DFT results

DFT-r2SCAN gives an O atom (bonded to 2 In and 2 Ga at 1.99 to 2.21 Å) in amorphous phase of In-Ga-Zn-O with 2:1:1 cation stoichiometry (defect-free, melt-quenched sample 4) (remark: such values missed their lab check; a learned potential made the glass) a C_Q (e²qQ/h) of ¹⁷O of -1.39 MHz and a η (EFG) of 0.88.
DFT-r2SCAN gives an O atom (bonded to 1 In, 1 Ga and 1 Zn; 2.90 Å from the defect) at an O vacancy holding two H (charge +2; as one H on metal and a hydroxyl; the missing O was bonded to 2 In and 2 Zn; nearest metals In at 2.0 Å, In at 2.2 Å, Zn at 2.2 Å, Zn at 2.3 Å and Ga at 3.4 Å) in amorphous InGaZnO4 of low density (5.24 g/cm³) (remark: such values missed their lab check; a learned potential made the glass) a C_Q (e²qQ/h) of ¹⁷O of 5.59 MHz and a η (EFG) of 0.32.
LAK on r2SCAN geometries predicts that an O atom (bonded to 2 In and 2 Ga; to 2 In and 1 Ga without the defect; 3.34 Å from the defect) at interstitial H (charge -1; as a hydroxyl; nearest metals Ga at 2.7 Å, In at 2.7 Å, In at 2.8 Å, In at 2.9 Å and In at 3.1 Å) in amorphous phase of In-Ga-Zn-O with 2:2:1 cation stoichiometry (remark: such values missed their lab check; a learned potential made the glass; metals trap two of the electrons, and in HSE06 such forms are almost never as stable as charge +1) has a C_Q (e²qQ/h) of ¹⁷O of 3.35 MHz.
r2SCAN with semicore states predicts that an O atom (bonded to 1 In, 2 Ga and 1 Zn at 1.89 to 2.30 Å) in amorphous phase of In-Ga-Zn-O with 1:3:2 cation stoichiometry (defect-free, melt-quenched sample 7) (remark: such values missed their lab check; a learned potential made the glass; the sign means little, as η is near 1) has a C_Q (e²qQ/h) of ¹⁷O of -1.69 MHz.
HSE06 on r2SCAN geometries predicts that an O atom (bonded to 3 Ga; 3.25 Å from the defect) at an O vacancy holding two H (charge 0; as two H on metals; the missing O was bonded to 3 Ga; nearest metals Ga at 2.0 Å, Ga at 2.0 Å, Ga at 2.5 Å, Ga at 3.2 Å and Ga at 3.6 Å) in amorphous indium gallium oxide with an atomic In:Ga ratio of 1:5 (remark: such values missed their lab check; a learned potential made the glass) has a C_Q (e²qQ/h) of ¹⁷O of 4.12 MHz.
LAK on r2SCAN geometries gives an O atom (bonded to 4 In at 2.12 to 2.30 Å) (the higher in coupling of 2 such) in amorphous phase of In-Ga-Zn-O with 10:1:1 cation stoichiometry (defect-free, melt-quenched sample 4) (remark: such values missed their lab check; a learned potential made the glass; the sign means little, as η is near 1) a C_Q (e²qQ/h) of ¹⁷O of 2.33 MHz.
LAK on r2SCAN geometries gives an O atom (bonded to 1 In, 1 Ga and 2 Zn; 2.44 Å from the defect) at an O vacancy (charge +2; the missing O was bonded to 1 In, 1 Ga and 2 Zn; nearest metals Zn at 2.4 Å, In at 2.4 Å, Zn at 2.6 Å, Ga at 2.8 Å and Ga at 3.6 Å) in amorphous phase of In-Ga-Zn-O with 1:1:2 cation stoichiometry (remark: such values missed their lab check; a learned potential made the glass; includes a lasting rearrangement of the glass; the sign means little, as η is near 1) a C_Q (e²qQ/h) of ¹⁷O of -1.78 MHz.
LAK on r2SCAN geometries predicts that an O atom (bonded to 1 In and 3 Zn; to 1 In and 4 Zn without the defect; 2.43 Å from the defect) at an O vacancy (charge 0; the missing O was bonded to 2 In and 2 Zn; nearest metals Zn at 1.5 Å, In at 1.9 Å, In at 2.4 Å, Zn at 2.6 Å and Zn at 3.0 Å) in amorphous indium zinc oxide with an atomic In:Zn ratio of 1:3 (remark: such values missed their lab check; a learned potential made the glass; it may ionize in a larger cell; includes a lasting rearrangement of the glass) has a C_Q (e²qQ/h) of ¹⁷O of 1.82 MHz.
LAK on r2SCAN geometries predicts that an O atom (bonded to 3 Ga; 2.53 Å from the defect) at interstitial H (charge +1; as a hydroxyl; nearest metals Ga at 2.3 Å, Ga at 2.3 Å, Ga at 2.8 Å, Ga at 2.8 Å and Ga at 3.2 Å) in Ga₂O₃ in the amorphous phase (remark: such values missed their lab check; a learned potential made the glass) has a C_Q (e²qQ/h) of ¹⁷O of 6.30 MHz.
DFT-r2SCAN predicts that an O atom (bonded to 3 In and 1 Zn at 1.98 to 2.38 Å) in amorphous In-Ga-Zn oxide (In:Ga:Zn = 4:2:3) (defect-free, quenched sample 4) (remark: such values missed their lab check; a learned potential made the glass) has a C_Q (e²qQ/h) of ¹⁷O of 2.61 MHz and a η (EFG) of 0.51.
DFT-r2SCAN gives an O atom (bonded to 2 Ga and 1 Zn at 1.85 to 2.04 Å) in amorphous Ga-Zn oxide (Ga:Zn = 5:1) (defect-free, quenched sample 1) (remark: such values missed their lab check; a learned potential made the glass) a C_Q (e²qQ/h) of ¹⁷O of 5.09 MHz and a η (EFG) of 0.75.
LAK on r2SCAN geometries predicts that an O atom (neighbours In at 2.14 Å (which has 5 O), In at 2.14 Å (5 O), In at 2.20 Å (5 O), Zn at 2.33 Å (4 O); 2.58 Å from the defect) at an O vacancy holding two H (charge 0; as two H on metals; the missing O was bonded to 3 In; nearest metals In at 2.0 Å, In at 2.4 Å, In at 2.5 Å, In at 2.6 Å and In at 3.1 Å) in amorphous phase of In-Ga-Zn-O with 5:1:6 cation stoichiometry (remark: such values missed their lab check; a learned potential made the glass; includes a lasting rearrangement of the glass) has a C_Q (e²qQ/h) of ¹⁷O of -2.12 MHz and a η (EFG) of 0.35.
LAK on r2SCAN geometries gives an O atom (bonded to 1 In and 3 Zn at 1.94 to 2.20 Å) (the lower in coupling of 2 such) in amorphous phase of In-Ga-Zn-O with 1:1:4 cation stoichiometry (defect-free, melt-quenched sample 1) (remark: such values missed their lab check; a learned potential made the glass) a C_Q (e²qQ/h) of ¹⁷O of -2.03 MHz.
LAK on r2SCAN geometries predicts that an O atom (bonded to 4 In at 2.08 to 2.42 Å) in amorphous indium gallium oxide with an atomic In:Ga ratio of 3:1 (defect-free, melt-quenched sample 3) (remark: such values missed their lab check; a learned potential made the glass) has a C_Q (e²qQ/h) of ¹⁷O of -2.97 MHz.
LAK on r2SCAN geometries gives an O atom (bonded to 3 In and 1 Zn at 2.03 to 2.27 Å) in amorphous In-Zn oxide (In:Zn = 1:1) (defect-free, quenched sample 1) (remark: such values missed their lab check; a learned potential made the glass) a C_Q (e²qQ/h) of ¹⁷O of -1.92 MHz.
DFT-r2SCAN predicts that an O atom (bonded to 4 In; 2.89 Å from the defect) at an O vacancy (charge 0; the missing O was bonded to 4 In; nearest metals In at 1.6 Å, In at 1.8 Å, In at 2.4 Å, In at 2.5 Å and In at 3.7 Å) in In₂O₃ in the amorphous phase (remark: such values missed their lab check; a learned potential made the glass) has a C_Q (e²qQ/h) of ¹⁷O of 3.11 MHz and a η (EFG) of 0.75.
LAK on r2SCAN geometries gives an O atom (bonded to 3 In and 1 Zn; 2.97 Å from the defect) at an O vacancy (charge +2; the missing O was bonded to 2 In and 1 Ga; nearest metals Ga at 2.4 Å, In at 2.6 Å, Ga at 3.2 Å, In at 3.3 Å and Zn at 3.4 Å) in amorphous In-Ga-Zn oxide (In:Ga:Zn = 3:1:2) (remark: such values missed their lab check; a learned potential made the glass) a C_Q (e²qQ/h) of ¹⁷O of -2.63 MHz.
HSE06 on r2SCAN geometries gives an O atom (bonded to 1 In and 2 Ga at 1.88 to 2.27 Å) in amorphous indium gallium oxide with an atomic In:Ga ratio of 1:1 (defect-free, melt-quenched sample 3) (remark: such values missed their lab check; a learned potential made the glass) a C_Q (e²qQ/h) of ¹⁷O of 4.98 MHz.
DFT-r2SCAN gives an O atom (neighbours In at 2.09 Å (which has 5 O), In at 2.12 Å (4 O), In at 2.23 Å (6 O), In at 2.47 Å (7 O); 2.52 Å from the defect) at an O vacancy (charge 0; the missing O was bonded to 3 In; nearest metals In at 1.8 Å, In at 1.9 Å, In at 2.5 Å, In at 3.2 Å and Zn at 3.5 Å) in amorphous phase of In-Ga-Zn-O with 2:1:2 cation stoichiometry (remark: such values missed their lab check; a learned potential made the glass) a C_Q (e²qQ/h) of ¹⁷O of 2.49 MHz and a η (EFG) of 0.05.
HSE06 on r2SCAN geometries gives an O atom (bonded to 3 Ga at 1.86 to 2.03 Å) in amorphous phase of In-Ga-Zn-O with 1:2:1 cation stoichiometry (defect-free, melt-quenched sample 3) (remark: such values missed their lab check; a learned potential made the glass) a C_Q (e²qQ/h) of ¹⁷O of 5.92 MHz.
LAK on r2SCAN geometries predicts that an O atom (bonded to 4 In; to 3 In without the defect; 3.40 Å from the defect) at interstitial H (charge -1; as a hydroxyl; nearest metals Zn at 2.3 Å, Zn at 2.5 Å, In at 2.7 Å, In at 2.9 Å and In at 2.9 Å) in amorphous indium zinc oxide with an atomic In:Zn ratio of 2:1 (remark: such values missed their lab check; a learned potential made the glass; it may ionize in a larger cell; metals trap two of the electrons, and in HSE06 such forms are almost never as stable as charge +1; includes a lasting rearrangement of the glass) has a C_Q (e²qQ/h) of ¹⁷O of 3.57 MHz.
LAK on r2SCAN geometries predicts that an O atom (bonded to 2 In and 1 Ga; 2.62 Å from the defect) at an O vacancy (charge +2; the missing O was bonded to 1 In and 2 Ga; nearest metals Ga at 2.0 Å, In at 2.1 Å, Ga at 2.3 Å, Zn at 2.7 Å and In at 3.4 Å) in amorphous phase of In-Ga-Zn-O with 3:1:1 cation stoichiometry (remark: such values missed their lab check; a learned potential made the glass) has a C_Q (e²qQ/h) of ¹⁷O of 3.84 MHz.